Calculated properties

ZrNiCuAl(112̄0) (space group P6̄m2) (film 4.1 angstroms in thickness) was studied in r²SCAN, where its mean distance to the nearest neighbour equals 2.483 Å, its distance between the film's outermost nuclei equals 2.338 Å and its shortest distance between two atoms equals 2.407 Å.
The (010) surface of MgOsO4 (space group Cmmm) (16.2 Å film) was studied in r²SCAN, where its mean distance to the nearest neighbour equals 1.897 Å, its distance between the film's outermost nuclei equals 15.56 Å and its shortest distance between two atoms equals 1.792 Å.
Within r²SCAN, Ti₃MoGa₂(110) (space group P4/mmm) (film 6.8 angstroms in thickness) is found to have a mean distance to the nearest neighbour of 2.683 Å, a distance between the film's outermost nuclei of 4.842 Å and a shortest distance between two atoms of 2.616 Å.
Within r²SCAN, Mg₅La₄Y(110) (space group P4/mmm) (film 11.0 angstroms in thickness) is found to have a mean distance to the nearest neighbour of 3.331 Å, a distance between the film's outermost nuclei of 8.540 Å and a shortest distance between two atoms of 3.179 Å.
In₄P₂AsSb(112̄0) (space group P3m1) (film 10.7 angstroms in thickness) was studied in r²SCAN, where its mean distance to the nearest neighbour equals 2.594 Å, its distance between the film's outermost nuclei equals 9.809 Å and its shortest distance between two atoms equals 2.484 Å.
Within r²SCAN, the (001) surface of NiHfAs2 (space group Pnma) (13.0 Å film) is found to have a mean distance to the nearest neighbour of 2.444 Å, a distance between the film's outermost nuclei of 11.97 Å and a shortest distance between two atoms of 2.353 Å.
Within r²SCAN, Sc₃Cu₂Al(101) (space group P4/mmm) (film 6.1 angstroms in thickness) is found to have a mean distance to the nearest neighbour of 2.669 Å, a distance between the film's outermost nuclei of 4.900 Å and a shortest distance between two atoms of 2.597 Å.
CaCo₂Si₂(100) (space group I4/mmm) (film 5.8 angstroms in thickness) was studied in PBEsol, where its mean distance to the nearest neighbour equals 2.368 Å, its distance between the film's outermost nuclei equals 4.121 Å and its shortest distance between two atoms equals 2.179 Å.
Within PBEsol, CeOBiS₂(100) (space group P4/nmm) (film 4.0 angstroms in thickness) is found to have a mean distance to the nearest neighbour of 2.407 Å, a distance between the film's outermost nuclei of 4.541 Å and a shortest distance between two atoms of 2.217 Å.
Within r²SCAN, the (110) surface of TiVMoCo (space group F-43m) (6.3 Å film) is found to have a mean distance to the nearest neighbour of 2.508 Å, a distance between the film's outermost nuclei of 4.347 Å and a shortest distance between two atoms of 2.452 Å.
CsK₂At₃(101̄0) (space group P3̄m1) (film 4.5 angstroms in thickness) was studied in HSE06, where its mean distance to the nearest neighbour equals 3.430 Å, its distance between the film's outermost nuclei equals 4.446 Å and its shortest distance between two atoms equals 3.303 Å.
Cs₂RbGaF₆(110) (space group Fm3̄m) (film 12.9 angstroms in thickness) was studied in HSE06, where its mean distance to the nearest neighbour equals 2.203 Å, its distance between the film's outermost nuclei equals 11.93 Å and its shortest distance between two atoms equals 1.860 Å.
Within r²SCAN, Au₂Ag₃(001) (space group C2/m) (film 4.5 angstroms in thickness) is found to have a mean distance to the nearest neighbour of 2.812 Å, a distance between the film's outermost nuclei of 3.331 Å and a shortest distance between two atoms of 2.803 Å.
Sr₄CaO₅(001) (space group I4/m) (film 7.6 angstroms in thickness) was studied in HSE06, where its mean distance to the nearest neighbour equals 2.470 Å, its distance between the film's outermost nuclei equals 5.070 Å and its shortest distance between two atoms equals 2.399 Å.
The (110) surface of BaZrF6 (space group Cmme) (9.5 Å film) was studied in HSE06, where its mean distance to the nearest neighbour equals 2.131 Å, its distance between the film's outermost nuclei equals 8.747 Å and its shortest distance between two atoms equals 2.005 Å.
ScPd₅Zn₄(110) (space group P4/mmm) (film 4.5 angstroms in thickness) was studied in r²SCAN, where its mean distance to the nearest neighbour equals 2.590 Å, its distance between the film's outermost nuclei equals 2.553 Å and its shortest distance between two atoms equals 2.558 Å.
Within r²SCAN, Sc₄Ru₃Si(110) (space group P4/mmm) (film 11.4 angstroms in thickness) is found to have a mean distance to the nearest neighbour of 2.693 Å, a distance between the film's outermost nuclei of 9.798 Å and a shortest distance between two atoms of 2.579 Å.
La₂PtSe(112̄0) (space group P6₃/mmc) (film 6.2 angstroms in thickness) was studied in r²SCAN, where its mean distance to the nearest neighbour equals 2.892 Å, its distance between the film's outermost nuclei equals 4.124 Å and its shortest distance between two atoms equals 2.797 Å.
Within HSE06, the (100) surface of YInO3 (space group Pnma) (11.6 Å film) is found to have a mean distance to the nearest neighbour of 2.128 Å, a distance between the film's outermost nuclei of 10.26 Å and a shortest distance between two atoms of 2.072 Å.
ZrNi₅Al₄(110) (space group P4/mmm) (film 6.1 angstroms in thickness) was studied in r²SCAN, where its mean distance to the nearest neighbour equals 2.455 Å, its distance between the film's outermost nuclei equals 4.688 Å and its shortest distance between two atoms equals 2.356 Å.
Within r²SCAN, Zr₆CO₂(101̄0) (space group P3̄1m) (film 14.6 angstroms in thickness) is found to have a mean distance to the nearest neighbour of 2.245 Å, a distance between the film's outermost nuclei of 12.87 Å and a shortest distance between two atoms of 2.138 Å.
A 2D form of Mg₂BrI₃ (space group Pm) (3-layer slab) was studied in HSE06+D3, where its mean distance to the nearest neighbour equals 2.806 Å, its height between the outermost atoms equals 17.43 Å and its mean spacing of the layers equals 7.016 Å.
WCo₂Pt(100) (space group I4̄m2) (film 3.7 angstroms in thickness) was studied in r²SCAN, where its mean distance to the nearest neighbour equals 2.544 Å, its distance between the film's outermost nuclei equals 2.210 Å and its shortest distance between two atoms equals 2.526 Å.
Within HSE06, In₅Cl₃I₂(100) (space group C2/m) (film 6.3 angstroms in thickness) is found to have a mean distance to the nearest neighbour of 2.971 Å, a distance between the film's outermost nuclei of 4.627 Å and a shortest distance between two atoms of 2.781 Å.